Simulation summary

| Compound | Symmetry | System | Functional | Remark | Result |
|---|---|---|---|---|---|
| the aqueous cleavage of the Si-Si bond of SiF3-Si(SiH3)(GeH3)2 (a cluster model of SiGe) by water | - | 3 further explicit waters, in pure water, an alternative to the lowest path found, associative path | ωB97M-V/SMD//B3LYP-D4 | this method missed its lab check | maximum Gibbs energy rise from the reactants or any minimum to a later transition state at 25 °C 75.8 kJ mol⁻¹ |
| water-solvated [WO(H3SiO4)(OH)2(H2O)2] complex | - | distorted octahedral, doublet, ligand bound by 1 O, protonated at O ×3; ligand, in any protonation state: silicate | ωB97M-V/SMD//B3LYP-D4 with no outer waters | - | ligand O–W Wiberg bond order 0.57; Wiberg bond index between tungsten and the oxo oxygen 1.76; lowest W–OH WBI 0.72; largest W–hydroxide Wiberg bond order 0.77; minimum W–water Wiberg bond order 0.18; largest Wiberg index between tungsten and any aqua ligand 0.34 |
| bare InAs(110) | - | etch step *In + *AsH2 + HBr(g) → *In-Br + AsH3(g) (HBr turning AsH2 into AsH3; once the site has reacted with 2 HBr), 1.57 nm² cell | r2SCAN+rVV10 | the saddle covers only a later part of the step; charges from the smooth valence density | Bader charge QB (reacting As, TS) 0.15 e; Bader charge QB (reacting Br, TS) -0.17 e; Bader charge QB (reacting H, TS) 0.18 e |
| cubic titanium nitride | #225 | close-packed A-type ledge, whose riser is a square microfacet, on the (111) face (titanium termination), unreconstructed, one layer high, from the vicinal (223) surface with terraces 12.0 Å wide, second lowest-energy edge termination in PBEsol at midway chemical potentials, whose least coordinated atom is Ti with 3 neighbours, with 0.33 more N atoms per period than the crystal and its terraces would have, for the N atom with 5 neighbours within 2.53 Å | DFT-PBEsol | - | z − z_bulk (z along the outward normal of the vicinal surface) 0.07 Å; mean signed deviation of bond lengths from their bulk values -1.5 % |
| GaN (P63mc) with B on 6.25% of the Ga sites (2.7×10²¹ cm⁻³) | - | periodic array of neutral dopants, at the undoped r2SCAN lattice, no spin-orbit coupling | TASK on r2SCAN geometries | the same calculation in HSE06 missed its lab check | computed doping-induced change in the separation of the host-like conduction and valence band edges -0.173 eV |
| diffusion of subsurface N toward the Sc-terminated ScSi(010) surface | - | axes c < a < b, the most weakly bound atom of an adsorbed layer of 5.2 N atoms/nm² (3 per cell), with the others left on the surface, from its most stable site up to 2.15 Å deep to that on the surface | BEEF-vdW on rescaled rev-vdW-DF2 geometries | not checked against measurements; a lower route may have been missed; not the effective barrier, as the route passes a lower minimum that would trap the atom | transition-state energy relative to the initial state, excluding zero-point energy 0.08 eV |
| polar Pca2₁ HfO2 containing Ca on 6.25% of cation sites together with compensating O-site vacancies on 3.12% of O sites | - | ε = -2% (biaxial), (111) film, Hf30Ca2O62 SQS supercell, uniform P reversal, oxygen moving across the cation planes via a Pbcm structure | r2SCAN+rVV10 | not checked against measurements | polarization switching barrier 140.1 meV per formula unit; end-point energy difference of the switching path (final minus initial) at fixed dopant arrangement 0.9 meV per formula unit; half the switched polarization along c 63.6 μC/cm2; out-of-plane component of the spontaneous polarization (Ps) 37.8 μC/cm2 |
| the aqueous cleavage of the Ge-Si bond of Ge(SiH3)(OH)2-SiH3 (a cluster model of SiGe) by water | - | 4 further explicit waters, in pure water, associative path | ωB97M-V/SMD//B3LYP-D4 | this method missed its lab check; the change with temperature is unreliable; ωB97M-V's barriers for Ge and SiGe are far above those from measured etch rates | maximum Gibbs energy rise from the reactants or any minimum to a later transition state at 80 °C 168.5 kJ mol⁻¹; decadic logarithm of the Eyring–Polanyi rate per bond in s⁻¹ at 80 °C in neat water -12.0; maximum Gibbs energy rise from the reactants or any minimum to a later transition state at 160 °C 185.0 kJ mol⁻¹; decadic logarithm of the Eyring–Polanyi rate per bond in s⁻¹ at 160 °C in neat water -9.4 |
| perovskite BaZrO3 with 1 Al and 1 Ta both substituting for Zr per 8 formula units | - | lowest arrangement found, stress-free, space group Pm-3m, pseudocubic axes a ≤ b ≤ c, single domain at 0 K and fixed strain | r2SCAN+rVV10 with PBEsol's Born charges and ε∞ | this method missed its lab check | average static permittivity ⟨εs⟩ 49.2; static dielectric constant ε0 in the a direction 49.2; zero-frequency dielectric constant for E ∥ b 49.2; static εr along c 49.2 |
| amorphous phase of In-Ga-Zn-O with 2:3:1 cation stoichiometry | - | O atom (neighbours Zn at 1.96 Å (which has 4 O), In at 2.11 Å (5 O), In at 2.23 Å (6 O), In at 2.46 Å (5 O); 2.14 Å from the defect) at an O vacancy (charge +2; the missing O was bonded to 2 In and 1 Ga; nearest metals In at 1.7 Å, Ga at 2.1 Å, In at 2.5 Å, Ga at 2.8 Å and Zn at 3.0 Å) | LAK ΔSCF on r2SCAN geometries | not checked against measurements; a learned potential made the glass; includes a lasting rearrangement of the glass; without the cell's charged background, about 0.2 eV higher per unit of positive charge | XPS chemical shift ΔEb of the O 1s level relative to its mean in the defect-free film 0.61 eV |
| exchange reaction InH2(CH3)(g) + SiH4(g) → InH3(g) + SiH3CH3(g) | - | - | r2SCAN-D4//ωB97X-D3(BJ) | not checked against measurements | enthalpy change from reactants to products at 298 K -21.7 kJ mol⁻¹ |
| Ni(CH3N(CH3)CH2C(CH3)O)(dmap) adsorbed on Al/Ni-terminated NiAl(110) precovered with 4.9 Al(CH3) per nm² | - | 1.64 nm² cell, dmap: 1-dimethylamino-2-propoxide | rev-vdW-DF2 | close to its periodic image, so may depend on the cell's size | minimum bond length from adsorbed-species nickel to surface aluminum 2.55 Å; d_min(Ni_ads-Ni_surf) 2.55 Å; minimum bond length from adsorbed-species oxygen to surface aluminum 1.86 Å; minimum bond length from adsorbed-species carbon to surface nickel 2.05 Å; minimum bond length from adsorbed-species nitrogen to surface aluminum 2.20 Å; maximum C–C bond distance in the adsorbate 1.52 Å |
| Ge at the Rh(111)/β-Si3N4(0001) coincidence interface | - | solute on an Rh site, 3.3 Å from the interface, 1.56 nm²/solute, 25:3 matched surface cells, rotated 30°, Si3N4 strained by 2%/2% | DFT-r2SCAN | not checked against measurements; an idealized interface, with no sites tried inside the Si3N4 | segregation energy ΔE_seg from a bulk Rh substitutional site (negative if bound) -0.34 eV |
| amorphous HfO2 on amorphous InGa3Zn2O8 | - | O atom (bonded to 1 H at 0.96 Å and 2 Ga at 1.86 to 1.99 Å; bonded to the added H; 3.7 Å into the amorphous InGa3Zn2O8 from the interface) at an O vacancy with added H (charge +3; 4.2 Å into the amorphous InGa3Zn2O8 from the interface) in a stack | PBEsol ΔSCF on HSE06 geometries | atoms' shifts narrowly missed their lab check; one small model of the interface; includes a wider rearrangement of the stack; atoms move off their sites; the passivant doesn't stay bonded at the defect | O 1s BE shift (reference: mean peak position inside the amorphous InGa3Zn2O8, defect absent) 1.82 eV; initial-state contribution to the O 1s core-level shift relative to the mean line position inside defect-free amorphous InGa3Zn2O8 0.95 eV; final-state contribution to the O 1s core-level shift relative to the mean line inside defect-free amorphous InGa3Zn2O8 0.87 eV |
| wurtzite zinc oxide | #186 | Na(i), defects of charge +1, no scattering by free electrons or holes, mean over crystal directions | HSE06 (partly with r2SCAN force constants) + T-matrix and Boltzmann transport | the same calculation in r2SCAN missed its lab check on dopants that give free carriers; the defect's scattering is probably a little low | number density of defects degrading the 300 K lattice thermal conductivity by 10% 2.4e+19 cm⁻³; number density of defects degrading the 300 K lattice thermal conductivity by 50% 3.5e+20 cm⁻³ |
| exchange reaction RuOF4(g) + BCl3(g) → RuOClF3(g) + BCl2F(g) | - | - | transition-state theory with Eckart tunneling on CCSD(T)//ωB97X-D3(BJ) | not checked against measurements; part of the path wasn't followed, so the barrier may be higher; its basis overbinds saddles with such heavy atoms, so the barrier is probably too low | log10 k at 100 °C (high-pressure limit, k in cm³ molecule⁻¹ s⁻¹) -17.1; log10 k at 200 °C (high-pressure limit, k in cm³ molecule⁻¹ s⁻¹) -16.6; log10 k at 300 °C (high-pressure limit, k in cm³ molecule⁻¹ s⁻¹) -16.1; log10 k at 400 °C (high-pressure limit, k in cm³ molecule⁻¹ s⁻¹) -15.8 |
| alpha-calcium fluoride | - | Na(Ca)-H(i), ground-state structure at each charge state q | DFT-HSE06 | not checked against measurements | (1+/0) charge transition level above the VBM 0.78 eV; pressure coefficient of ε(+1/0) − EV -17 meV/GPa; pressure coefficient of the (+1/0) transition level relative to the conduction band, as depth below the CBM 93 meV/GPa |
| ScF3(100) at its sixfold site | - | reaction Sc* + 3 F* + NH3(g) → Sc vacancy + ScF3(NH3)(g) at a top Sc atom (originally bonded to 6 F), 1.62 nm² cell | RPBE//r2SCAN+rVV10 | not checked against measurements; includes a rearrangement of the surface; the vacancy's form may be peculiar to r2SCAN+rVV10 | overall ΔE per removed atom 2.98 eV |
| initially bare Au(100), after adsorbing 5.9 S per nm² | - | 1.34 nm² cell | r2SCAN+rVV10 | a rebuilt layer, which a real surface needn't reach | mean Bader charge before modification of surface Au bonded to 1 S of the added atoms -0.01 e; mean Bader charge of surface Au bonded to 1 added S, after modification 0.08 e; ⟨d(Au–Au)⟩ of the intact back bonds before modification for surface Au bonded to 1 of the added S atoms 2.894 Å; mean bond distance from surface Au carrying 1 added S to its back-bonded Au neighbors, intact bonds, after modification 2.927 Å |
| amorphous phase of In-Ga-Zn-O with 3:2:1 cation stoichiometry | - | O atom (bonded to 3 In and 1 Ga at 2.11 to 2.22 Å), defect-free, melt-quenched sample 3 | LAK on r2SCAN geometries | such values missed their lab check; a learned potential made the glass | ¹⁷O quadrupole coupling constant (C_Q) 2.01 MHz |
| dissociation of adsorbed NO into adsorbed N and O on Al/Ru-terminated RuAl(110) | - | - | rev-vdW-DF2 | not checked against measurements | ΔE of reaction with adsorbates at infinite separation -2.20 eV |
| Ir(111) slab with a p(2×2) array of O adatoms in threefold fcc positions (¼ monolayer) | - | Si atom (bonded to 4 Br, and to O and Ir of the surface) of intact adsorbed SiBr4, at a coverage of 0.98/nm² | RPBE ΔSCF on r2SCAN+rVV10 geometries | its lab check passed, but had no case like this; at best metastable, as a reacted form is lower | Si 2p3/2 BE (vs. EF, one-point calibration to experiment) 101.30 eV |
| antipolar Pbca-HfO2 with 6.25% of the host cations replaced by strontium and 12.5% by tantalum | - | stress-free, Hf26Ta4Sr2O64 SQS supercell, one configuration | r2SCAN+rVV10 | not checked against measurements | energy relative to the polar orthorhombic Pca2_1 phase -17.5 meV per formula unit |
| diamond-cubic Ge | Fd-3m | Co on Ge's site, at the measured lattice, charge -1, spin 1, about C3v symmetry, nucleus: Ge with 1 Co at 2.39 Å and 3 Ge at 2.44 to 2.46 Å, 2.39 Å from the atom with the most spin | DFT-HSE06 | sensitive to the k-mesh; rough, as it's sensitive to the k-mesh; the isotropic part lacks core polarization | ⁷³Ge A-tensor principal component with the smallest absolute value 5.21 MHz; ⁷³Ge hyperfine principal value A2 (ordered by magnitude) 5.21 MHz; largest-magnitude principal value of the ⁷³Ge hyperfine tensor 19.4 MHz |
| adsorbate-free ZrN(100) | - | etch step *NH2 + *NH → *N + NH3(g) (NH3 forming from NH2 and a neighbouring NH; once the site has reacted with 3 HF), 1.36 nm^2 surface supercell | r2SCAN+rVV10 | not checked against measurements; a better way to the gas may need less; its electronic state is in doubt | desorption energy (E_des) of the gas-phase product 1.60 eV |
| Nb3Al | Pm-3n | - | PBEsol on rescaled r2SCAN geometries | - | bulk N(EF) 1.70 states/(eV atom) |
| first-order saddle point on the gas-phase protolysis pathway from Hf(OH)3Cl + H2O to Hf(OH)4 + HCl | - | singlet PES | ωB97X-D3(BJ) | - | H-Cl distance (forming bond) 1.39 Å; BO_Mayer(H–Cl) of the forming bond 0.73 |
| zircon (ZrSiO4) | - | Y(Zr)-Vac(O), charge -1, atom: Si with 3 O at 1.67 to 1.69 Å, 1.4 Å from the defect | HSE06 ΔSCF on r2SCAN geometries | such values missed their lab check; the frozen core may make Si's shifts 10 to 20% too large | change in silicon 2p binding energy from its perfect-crystal value -1.48 eV |
| h-BN-like ZnO with 25% Be substitution on the cation sublattice, layers constrained to be planar | - | wz (0001) in-plane lattice, ε∥ = -3%, 1 SQS, Zn36Be12O48 | DFT (LDA) | not checked against measurements | ΔE vs. wurtzite film 316.3 meV per formula unit |
| single cobalt adatom on the (110) surface of molybdenum with half a monolayer of oxygen ordered (2×1) in threefold hollow sites | - | including reactions with the surface | RPBE | the same calculation in r2SCAN+rVV10 missed its lab check; it reacts with the surface, and a lower structure may well be missing | energy gain on adsorption of an isolated atom, E(slab) + E(free atom) − E(adatom/slab) 2.84 eV |
| aminated monoclinic HfO2(001), with 3.8 bridging NH2 and 3.8 bridging OH per nm², then modified (added HF: 0.9 per nm²) | - | recoil ejection of Hf(NH3) from the surface, kick along the outward normal to the group Hf(NH3) as a whole, which has 5 Hf-O and 1 Hf-F bonds to the surface and whose Hf lies 2.72 Å below the highest atom, 1.06 nm² cell at 0 K, one trajectory after a recoil of 19.27 eV | r2SCAN molecular dynamics | may be off, as the trajectory didn't conserve energy well | potential energy change at 11.8 fs 1.62 eV; potential energy change at 25.3 fs 3.66 eV; potential energy change at 38.8 fs 5.63 eV; potential energy change at 55.3 fs 7.78 eV; potential energy change at 74.8 fs 9.73 eV; potential energy change at 98.8 fs 10.93 eV |
| gas-phase formation of SiBr3OOH and HBr from SiBr4 and H2O2 by protonolysis | - | - | transition-state theory with Eckart tunneling on ωB97M-V//ωB97X-D3(BJ) | this method missed its lab check on rates | log10 of the per-collision reaction probability at 100 °C in the high-pressure limit -17.4; log10 of the per-collision reaction probability at 200 °C in the high-pressure limit -14.7; log10 of the per-collision reaction probability at 300 °C in the high-pressure limit -13.0; log10 of the per-collision reaction probability at 400 °C in the high-pressure limit -11.7 |